At the r2SCAN+D3(BJ) level, a neutral Ti antisite on the Ru site (next to 1 Nb and 7 Ti) in Nb1 Ru6 Ti5 (Immm) (simulation box of 24 atoms) shows a density of states within about 0.4 eV of the Fermi energy of 0.460 states/eV per atom. According to DFT-PBEsol, a neutral Cu antisite on the W site (14-fold site) in Al4 Cu1 Ru1 W2 (Pmm2) (simulation box of 32 atoms) has a density of states within about 0.4 eV of the Fermi energy of 0.466 states/eV per atom. According to HISS, In substituting for Sn in LaPtSn (P31m) (1 in 9) has a density of states within about 0.4 eV of the Fermi energy of 0.214 states/eV per atom. At the rev-vdW-DF2 level, P3 Sb1 (R3m) shows a density of states within about 0.4 eV of the Fermi energy of 0.217 states/eV per atom.